{"compound": "wet-etch step in which aqueous HF2⁻ breaks the Si-O bond of the SiO2 cluster model Si(OSiH3)2F-OSiH3", "system": "3 further explicit waters, etchant at 1 mol/L, associative path", "method": "ωB97M-V/SMD//B3LYP-D4", "remark": "this method missed its lab check; B3LYP-D4 and ωB97M-V disagree, so the saddle may be misplaced", "ΔG‡(25 °C, largest rise from reactants or any earlier minimum) [kJ mol⁻¹]": 44.5, "log10 k (Eyring, per bond, k in s⁻¹, 25 °C, 1 M etchant)": 5.0, "log10 k_Eyring (second order, per bond, k in L mol⁻¹ s⁻¹, dilute limit, 25 °C)": 5.0}
{"compound": "gaseous SbCl3(OH2)⁻", "system": "doublet, in loosely held pieces, anion of: aquatrichloroantimony", "method": "ωB97X-D3(BJ)", "Hirshfeld atomic charge of Sb [e]": 0.23, "minimum Hirshfeld atomic charge q(Cl) [e]": -0.43, "most positive Cl net atomic charge by Hirshfeld partitioning [e]": -0.24, "net Hirshfeld spin population at the Sb site": 0.83, "minimum stockholder (Hirshfeld) spin population at an individual Cl atom": 0.05, "maximum Hirshfeld N_α − N_β on one Cl atom": 0.07}
{"compound": "low-density non-crystalline InGaZnO4 (mass density 5.53 g/cm³)", "system": "In atom (bonded to 5 O at 2.09 to 2.16 Å), defect-free, quenched sample 4", "method": "DFT-r2SCAN", "remark": "such values missed their lab check, which had only other elements; a learned potential made the glass", "¹¹⁵In nuclear quadrupole coupling constant (C_Q) [MHz]": 218, "EFG asymmetry parameter η": 0.65}
{"compound": "amorphous SiO2 with 4.1 OH/nm²", "system": "reaction O-H* + AlMe2(OiPr) → O-AlMe2* + iPrOH (AlMe2(OiPr) = isopropoxodimethylaluminium) at a full inhibitor layer of bis(dimethylamino)dimethylsilane (bound by SiMe2(NMe2)2 + H* → SiC4H12N* + C2H7N; 2.1 per nm²), 1.45 nm² cell, gas at 10 Pa", "method": "transition-state theory on r2SCAN+rVV10", "remark": "not checked against measurements; from a constrained structure, not a true saddle; one patch of a glass that a learned potential made; the slab has a lower form; the top may be a constrained point on the way into the layer; with estimated vibrations", "log10 of the net rate per site in s⁻¹ at 150 °C, for this reaction in the absence of competing ones": 3.9, "log10 of the net rate per site in s⁻¹ at 250 °C, for this reaction in the absence of competing ones": 2.8, "log10 of the net rate per site in s⁻¹ at 350 °C, for this reaction in the absence of competing ones": 1.8}
{"compound": "Si", "space_group": "Fd-3m", "system": "In on Si's site at the intrinsic stacking fault on (111), charge 0, with its carrier, as in a heavily doped crystal", "method": "r2SCAN (VASP)", "net atomic charge of In from Bader analysis, site nearest the fault plane [e]": 0.2, "d_min(In–Si) at the site closest to the fault plane [Å]": 2.518, "off-center displacement of In at the site closest to the fault plane [Å]": 0.03, "net atomic charge of In from Bader analysis, far from the fault [e]": 0.2, "distance from In to its nearest Si neighbor in the bulk-like region far from the fault [Å]": 2.511, "In off-site displacement (far from the fault plane) [Å]": 0.01}
{"compound": "nitrogen substituting for oxygen in amorphous indium gallium oxide with In:Ga = 1:2", "system": "at an O site originally bonded to Ga at 1.78 Å, In at 2.05 Å, In at 2.12 Å, Fermi level at the conduction band minimum, against ½N2 and ½O2", "method": "DFT-HSE06", "remark": "a learned potential made the glass; not checked against measurements, and a related check on crystals missed; a single hole may be bound too weakly; one site in one model", "energy of formation for charge state 0 [eV]": 4.68}
{"compound": "gaseous Ti(OEt)2", "system": "name: diethoxotitanium", "method": "B2GP-PLYP-D3(BJ)//ωB97X-D3(BJ)", "remark": "not checked against measurements; spin-contaminated", "electron affinity (vertical) [eV]": 0.32, "AEA [eV]": 0.41, "vertical detachment energy of the anion [eV]": 0.42}
{"compound": "loss of neutral CO from Mo(CO)4(OH2)⁻ to form Mo(CO)3(OH2)⁻ in the gas phase", "method": "ωB97M-V//ωB97X-D3(BJ)", "remark": "not checked against measurements", "D(0 K) [eV]": 1.70}